Formula, Symmetry, Case, Theory, Result
Ni6Ge2Si, P-62m, "Pt_Ni (13-fold site), 1 in 18", WC, average DOS within approximately ±0.4 eV of the Fermi level 0.360 states/eV per atom
CaNi3Sb2, C2/m, -, r2SCAN meta-GGA, average DOS within approximately ±0.4 eV of the Fermi level 0.712 states/eV per atom
rock salt tantalum carbide, -, "In_Ta, 1 in 27", HSE06 hybrid DFT, average DOS within approximately ±0.4 eV of the Fermi level 0.225 states/eV per atom
VRh3, Pm-3m, -, HSE12, average DOS within approximately ±0.4 eV of the Fermi level 0.359 states/eV per atom
ScNi4Ga, F-43m, "Mn substituting for Ni, 1 in 16", LDA+SOC, average DOS within approximately ±0.4 eV of the Fermi level 0.771 states/eV per atom; total spin moment ms of the cell 3.032 Bohr magnetons; max. atomic spin moment ms 2.430 Bohr magnetons; maximum absolute m_orb over all atomic sites 0.021 Bohr magnetons
SrLa3Ti4O12, Pmm2, -, HISS, average DOS within approximately ±0.4 eV of the Fermi level 0.290 states/eV per atom
CaYIn6, P4/mmm, "Hf_Y, 1 in 4", DFT (PBEsol), average DOS within approximately ±0.4 eV of the Fermi level 0.454 states/eV per atom
Mn2Fe2Co3Ni9, Pmm2, "Au_Ni (site 7 of 9), 11.1% Au", r2SCAN meta-GGA, average DOS within approximately ±0.4 eV of the Fermi level 0.557 states/eV per atom; spin polarization ratio near the Fermi energy -44.58 %; total spin moment ms of the cell 24.55 Bohr magnetons; max. atomic spin moment ms 3.733 Bohr magnetons